At the hybrid DFT (HSE06) level, an O vacancy with added 2 H near the interface of SiO2 on the polar faces of 4H-SiC (0.7 Å into the amorphous SiO2 from interface 2, the C face, (000-1), of 4H-SiC against SiO2) (remark: one site in one model; shallow levels aren't counted) shows a stable charge across the gap of 4H-SiC of 0.00 e.